Computed values

| crystal | symmetry | measured | method | remark | formation energy [eV/atom] |
|---|---|---|---|---|---|
| Lu₃AlTe₆ | R3̄ | - | DFT-r2SCAN | - | -1.24 |
| InAlPBi | P3m1 | - | DFT-HSE06 | doubtful: it includes the strain energy of another functional's geometry | -0.10 |
| CsKNaSb | P3̄m1 | - | DFT-r2SCAN | - | -0.57 |
| yttrium monobismuthide | Pm3̄m | YBi (NaCl type, Fm-3m): formation enthalpy -44 kcal/mol, or -0.954 eV/atom | rMS-RPBEl | - | -0.71 |
| Cs2KZrOF5 | I4mm | - | DFT-PBEsol | - | -3.16 |
| RePt₃S₈ | C2/m | - | rVV10 | - | -0.39 |
| Hf₄Pt₃Au | Pm | - | SevenNet-0 (machine-learned potential) | - | -0.98 |
| Al₄Si₂SeS | Aem2 | - | r²SCAN+D3(BJ) | doubtful: it includes the strain energy of another functional's geometry | -0.37 |
| YInF6 | R-3 | - | PET-MAD-S 1.6 (machine-learned potential) | - | -3.61 |
| β′-TiNi₂Al | - | - | DFT-HSE06 | - | -0.63 |
| Mg₂ZrGeO₆ | R3 | - | DFT-PBEsol | - | -2.70 |
| HfTiZr₄In₄ | P4/m | - | PET-OMat-S (machine-learned potential) | - | -0.13 |